Calculated properties

At the B3LYP-D4/C-PCM with 12 explicit outer waters level, the aqueous [Ce(C7H5O2)(H2O)7]²⁺ ion (capped square antiprismatic, doublet, ligand bound by 2 carboxyl O; ligand, in any protonation state: benzoate) shows a dav(Ce–O_carboxyl) of 2.594 Å, an average Ce–OH₂ bond length of 2.621 Å, a number of H-bonds donated to outer-shell waters of 14 and a nHB accepted from outer-shell waters of 7. At the PBEsol ΔSCF on r²SCAN+rVV10 geometries level, an O atom (bonded to C, and to 2 Hf of the surface) of intact adsorbed hexafluoroacetylacetone (enol) on bare monoclinic HfO2(001) (coverage 0.95 per nm²) (remark: not checked against measurements; the surface is metastable, as it has a lower form; at best metastable, as a reacted form is lower; a bond of the surface opens) shows a core-level O 1s binding-energy shift relative to O bonded to C in gaseous Hhfac of -0.94 eV. According to HSE06 on r²SCAN geometries, an O atom (bonded to 4 In; 3.99 Å from the defect) at interstitial H (charge +1; as a hydroxyl; nearest metals Zn at 2.4 Å, In at 2.6 Å, Zn at 2.7 Å, In at 2.7 Å and In at 2.8 Å) in amorphous In-Zn oxide (In:Zn = 5:1) (remark: such values missed their lab check; a learned potential made the glass; the sign means little, as η is near 1) has a ¹⁷O quadrupolar coupling constant C_Q of -1.84 MHz. According to ωB97X-D3(BJ), a gas-phase ligand-exchange intermediate (reactants TiF4 + SnCl4, products TiClF3 + SnCl3F) (singlet, with both the old and the new bonds) has a ΔS(298 K, 1 bar) relative to separated reactants of -142.9 J/(mol K) and a Σq_Hirshfeld (atoms of reactant 1) of -0.10 e. According to harmonic transition-state theory on rev-vdW-DF2, Hf(CH3)* → Hf* + CH3* on the Hf/N-terminated HfN(100) surface (remark: this method missed its lab check on barriers) has a log10 of the rate constant of the forward reaction in s⁻¹ at 200 °C of 1.0, a log10 of the rate constant of the forward reaction in s⁻¹ at 300 °C of 3.1, a log10 of the rate constant of the forward reaction in s⁻¹ at 400 °C of 4.5 and a log10 kb (s⁻¹ per site, unit coverages) at 300 °C of 8.2. According to DD-PBE0 on HSE06 geometries, Cl on O's site next to F on O's site in monoclinic ZrO2 [P21/c] (charge -1, spin 1/2, on the O site with 3 Zr at a mean 2.09 Å and the O site with 3 Zr at a mean 2.09 Å, about C1 symmetry, nucleus: Zr with 5 O at 2.11 to 2.27 Å, 1 F at 2.35 Å and 1 Cl at 2.41 Å, 4.52 Å from the atom with the most spin) (remark: hardly checked against measurements for such a metal; this charge is never the stable one; the orbital term is left out, and may be large; the isotropic part lacks core polarization) has a b(⁹¹Zr) (axial hf coupling, A∥ = a + 2b) of 0.52 MHz. At the rev-vdW-DF2 level, the solid form of Ni(C7H18P2)2 containing the C7H18P2 moiety (SMILES CP(C)CCCP(C)C) (molecular crystal, space group C2/c, 2 formula units per primitive cell) shows a calculated density of 1.281 g/cc and a unique-axis lattice constant of 9.628 Å. According to DFT (r2SCAN), a Zn atom (bonded to 4 O; to 5 O without the defect; 3.35 Å from the defect) at interstitial H (charge -1; as a hydroxyl; nearest metals Zn at 2.5 Å, Zn at 2.7 Å, In at 2.8 Å, Zn at 2.8 Å and In at 3.1 Å) in In-Zn-O in the amorphous phase (In:Zn at. ratio 1:2) (remark: not checked against measurements; a learned potential made the glass; it may ionize in a larger cell; metals trap two of the electrons, and in HSE06 such forms are almost never as stable as charge +1; includes a lasting rearrangement of the glass; without the cell's charged background, about 0.2 eV higher per unit of positive charge; with the core hole its sign may differ) has an initial-state zinc 1s core-electron binding energy minus its mean value in the film without defects of 0.24 eV and an initial-state Zn 1s core-level shift (CLS) from the same atom's binding energy in the pristine structure of 0.08 eV. According to DFT (PBEsol), the band of the Si-O stretch of O bonded to La and Si (the higher in wavenumber of 2 such; one mode per cell) at the reacting site after the step La-O-H* + Hf(NMe2)4 → La-O-Hf(NMe2)3* + HNMe2 (earlier: LaCp3 binds at O-H and loses Cp as CpH, then H2O replaces the grafted group's Cp with OH, releasing CpH (twice)) on SiO2(101) (α-cristobalite, 4.9 single silanols/nm²) (1.6 nm² cell) (remark: not checked against measurements; another conformer than in r2SCAN+rVV10; other bonds also changed, which the equation doesn't show; the product may have lower forms) has an infrared intensity I⊥ (per cell, field perpendicular to the surface plane) of 25 km/mol. At the HSE06 on r²SCAN geometries level, N_Si at the perfect screw dislocation in cubic SiC [F-43m] (Burgers vector 1/2⟨110⟩, line along ⟨110⟩, core structure: glide set, reconstructed with a double period, one defect per 12.3 Å of line) (remark: not checked against measurements) shows a (0/-1) transition level above the bulk valence band maximum for the defect in bulk material of 2.19 eV. At the LC-ωPBE-D3(BJ)/SMD//B3LYP-D4 level, the cleavage by HF with HCl of the Si–N bond of Si(OSiH3)2(NH2)–NHSiH3, a silicon oxynitride cluster, in aqueous medium (3 further explicit waters, etchant at 1 mol/L, its parts already together, associative path) (remark: this method missed its lab check) shows a ΔG of the reactant complex vs. separated reactants (25 °C) of -18.5 kJ/mol, a G(TS1) − G(separated reactants) for Si–F bond formation with H transfer at 25 °C of -3.0 kJ/mol, a Gibbs free energy of the first intermediate (adduct) relative to the separated reactants at 25 °C of -37.0 kJ/mol, a ΔG(separated reactants → TS2) at 25 °C (H transfer) of -38.9 kJ/mol, a Gibbs free energy of the second intermediate (adduct) relative to the separated reactants at 25 °C of -52.5 kJ/mol and a ΔG‡ for Si-O bond formation via TS3 measured from the separated reactants at 25 °C of -41.2 kJ/mol. According to hybrid DFT (HSE06), interstitial H near the interface of pseudomorphic Ge on Si(001) (4.1 Å into the Si from interface 1, bonded to 2 Si at charge +1, bonded to 1 Si at charge -1) (remark: one site in one model; this method missed its lab check) has an isotropic Si-29 hyperfine coupling constant of the atom with the largest spin density, charge state 0 of -113.7 MHz.